DFT results

(101) surface of α-cristobalite SiO2 with 4.9 Q³ silanols/nm², band of the antisymmetric C-H stretch of CH3 bonded to Al (6 modes per cell) at the reacting site after the step O-SiMe3* + [AlMe2(OiPr)]2 → O-Al2Me3(OiPr)2* + SiMe4 (earlier: SiMe3(NMe2) binds at O-H and loses NMe2 as HNMe2), supercell cross-section 1.6 nm² / r2SCAN+rVV10 (remark: such values missed their lab check in r2SCAN+rVV10; the product may have lower forms) / harmonic vibrational frequency of the band's lowest mode 3062 cm^-1 / harmonic wave number of the uppermost mode in the band 3095 cm^-1 / ω_harm for an E-field along the surface normal 3079 cm^-1 / harmonic wavenumber for an electric field parallel to the surface 3068 cm^-1
a-InGaZnO4 (6.9 OH/nm²), band of the antisymmetric deformation of CH3 bonded to Si (6 modes per cell) at the reacting site after the step O-H* + SiMe3(NMe2) → O-SiMe3* + HNMe2, supercell cross-section 1.2 nm² / r2SCAN+rVV10 (remark: such values missed their lab check in r2SCAN+rVV10; one small patch, and a learned potential made the glass; the product may have lower forms) / harmonic vibrational frequency of the band's lowest mode 1429 cm^-1 / harmonic wave number of the uppermost mode in the band 1462 cm^-1
(0001) surface of β-Si3N4 bearing 6.0 NH2 and 6.0 NH per square nanometer, band of the bend of CH bonded to two C and Ru (mixed with the C-C stretch of CH bonded to two C and Ru; the highest in wavenumber of 4 such; 2 modes per cell) at the reacting site after the step N-H* + RuCp2 → N-Ru(C5H5)* + CpH, supercell cross-section 1.5 nm² / r2SCAN+rVV10 (remark: such values missed their lab check in r2SCAN+rVV10; the product may have lower forms) / harmonic vibrational frequency of the band's lowest mode 1417 cm^-1 / harmonic wave number of the uppermost mode in the band 1430 cm^-1
otherwise H-covered Si(001)-2×1, band of the rock of GeH3 bonded to Ge (2 modes per cell) at the reacting site after the step Ge2H6(g) → Ge2H5* + H* (at the two atoms of one dimer (bare Si and bare Ge)), 2.4 nm² cell / r2SCAN+rVV10 (remark: the product may have lower forms) / harmonic vibrational frequency of the band's lowest mode 453 cm^-1 / harmonic wave number of the uppermost mode in the band 470 cm^-1 / ω_harm for an E-field along the surface normal 470 cm^-1 / harmonic wavenumber for an electric field parallel to the surface 456 cm^-1
bare (110)-oriented W, band of the wag of CH2 bonded to C and Ru (2 modes per cell) at the reacting site after the step Ru(dmbd)(CO)3 → Ru(dmbd)(CO)2* + CO* (dmbd = 2,3-dimethylbutadiene), supercell cross-section 1.1 nm² / r2SCAN+rVV10 (remark: such values missed their lab check in r2SCAN+rVV10; the product may have lower forms) / harmonic vibrational frequency of the band's lowest mode 917 cm^-1 / harmonic wave number of the uppermost mode in the band 939 cm^-1
hydroxylated (-111)-oriented monoclinic ZrO2 surface with 4.5 × 10¹⁴ bridging OH/cm², band of the rock of CH3 bonded to Si (mixed with the antisymmetric Si-C stretch of CH3 bonded to Si; the lower in wavenumber of 2 such; 2 modes per cell) at the reacting site after the step O-H* + SiMe3(NMe2) → O-SiMe3* + HNMe2, supercell cross-section 1.3 nm² / r2SCAN+rVV10 (remark: such values missed their lab check in r2SCAN+rVV10; the product may have lower forms) / harmonic vibrational frequency of the band's lowest mode 750 cm^-1 / harmonic wave number of the uppermost mode in the band 763 cm^-1
Ru(0001), with a quarter layer of O in hcp hollows (2×2), band of the bend of CH bonded to two C and Ru (mixed with the C-C stretch of CH bonded to two C and Ru; the 3rd highest in wavenumber of 5 such; 6 modes per cell) at the reacting site after the step RuCp2 → C10H9Ru* + H* (RuCp2 dissociates at a C-H bond of a ring), 1.0 nm² cell / r2SCAN+rVV10 (remark: such values missed their lab check in r2SCAN+rVV10; the product may have lower forms) / harmonic vibrational frequency of the band's lowest mode 1011 cm^-1 / harmonic wave number of the uppermost mode in the band 1068 cm^-1
bare (111)-oriented Al, band of the symmetric C-H stretch of CH3 bonded to Si (3 modes per cell) at the reacting site after the step SiMe3(NMe2) → SiMe3* + NMe2*, supercell cross-section 1.1 nm² / r2SCAN+rVV10 (remark: such values missed their lab check in r2SCAN+rVV10; the product may have lower forms) / harmonic vibrational frequency of the band's lowest mode 2986 cm^-1 / harmonic wave number of the uppermost mode in the band 3002 cm^-1
bare Cu(110), band of the symmetric C-H stretch of CH3 bonded to Si (3 modes per cell) at the reacting site after the step SiMe3(NMe2) → SiMe3* + NMe2*, 1.1 nm² cell / r2SCAN+rVV10 (remark: such values missed their lab check in r2SCAN+rVV10; the product may have lower forms) / harmonic vibrational frequency of the band's lowest mode 2974 cm^-1 / harmonic wave number of the uppermost mode in the band 2982 cm^-1
bare (110) facet of InP, band of the antisymmetric C-H stretch of CH3 bonded to Si (6 modes per cell) at the reacting site after the step SiMe3(NMe2) → SiMe3* + NMe2*, supercell cross-section 1.5 nm² / r2SCAN+rVV10 (remark: the product may have lower forms) / harmonic vibrational frequency of the band's lowest mode 3066 cm^-1 / harmonic wave number of the uppermost mode in the band 3114 cm^-1 / ω_harm for an E-field along the surface normal 3079 cm^-1 / harmonic wavenumber for an electric field parallel to the surface 3089 cm^-1
hydroxylated anatase TiO2(001), with 4.7 terminal OH per nm², band of the O-H stretch of hydrogen-bonded OH bonded to Ti (the lower in wavenumber of 2 such; 2 modes per cell), 1.3 nm² cell / r2SCAN+rVV10 (remark: such values missed their lab check in r2SCAN+rVV10; the real surface's full reconstruction is left out) / harmonic vibrational frequency of the band's lowest mode 2946 cm^-1 / harmonic wave number of the uppermost mode in the band 2979 cm^-1
bare (111)-oriented Ir, band of the bend of CH bonded to two C and Ir (mixed with the C-C stretch of CH bonded to two C and Ir; the 2nd highest in wavenumber of 5 such; 2 modes per cell) at the reacting site before the step C5H5* + H* → CpH (earlier: CpH dissociates at a bond to H), supercell cross-section 1.0 nm² / r2SCAN+rVV10 (remark: such values missed their lab check in r2SCAN+rVV10) / harmonic vibrational frequency of the band's lowest mode 1255 cm^-1 / harmonic wave number of the uppermost mode in the band 1277 cm^-1
clean germanium (100) surface with p(2×2) dimer buckling, band of the twist of CH2 bonded to C and N (mixed with the rock of CH3 bonded to C; 4 modes per cell) at the reacting site after the step Hf(NEtMe)4 → Hf(NEtMe)3* + NEtMe*, supercell cross-section 1.3 nm² / r2SCAN+rVV10 (remark: the product may have lower forms) / harmonic vibrational frequency of the band's lowest mode 1285 cm^-1 / harmonic wave number of the uppermost mode in the band 1329 cm^-1
bare (110)-oriented Mo, band of the antisymmetric C-H stretch of CH3 bonded to Al (2 modes per cell) at the reacting site after the step AlHMe2 → AlMe2* + H*, supercell cross-section 1.1 nm² / r2SCAN+rVV10 (remark: such values missed their lab check in r2SCAN+rVV10; the product may have lower forms) / harmonic vibrational frequency of the band's lowest mode 3080 cm^-1 / harmonic wave number of the uppermost mode in the band 3094 cm^-1
hydroxylated α-Al2O3(0001), with 15.3 bridging OH per nm², band of the antisymmetric Si-C stretch of CH3 bonded to Si (mixed with the Al-O stretch of OH bonded to two Al; rock of CH3 bonded to Si; 2 modes per cell) at the reacting site before the step O-SiMe3* + TiCl4 → O-TiCl3* + SiMe3Cl (earlier: SiMe3(NMe2) binds at O-H and loses NMe2 as HNMe2), 1.4 nm² cell / r2SCAN+rVV10 (remark: such values missed their lab check in r2SCAN+rVV10) / harmonic vibrational frequency of the band's lowest mode 660 cm^-1 / harmonic wave number of the uppermost mode in the band 667 cm^-1 / ω_harm for an E-field along the surface normal 661 cm^-1 / harmonic wavenumber for an electric field parallel to the surface 666 cm^-1
(3 OH + H2O)/GaN(0001) with one adsorbate atop every surface Ga, band of the Ga-O stretch of OH bonded to Ga (mixed with the torsion of OH bonded to Ga; 10 modes per cell), supercell cross-section 1.0 nm² / r2SCAN+rVV10 (remark: the slab has an unscreened polarization field) / harmonic vibrational frequency of the band's lowest mode 566 cm^-1 / harmonic wave number of the uppermost mode in the band 633 cm^-1 / ω_harm for an E-field along the surface normal 627 cm^-1 / harmonic wavenumber for an electric field parallel to the surface 592 cm^-1